Within DFT-PBEsol, WTi3C4 (#25) is found to have a calculated band gap of 0.0 eV.
CaHfO3 (R-3) was studied in OFR2, where its calculated band gap equals 5.1 eV.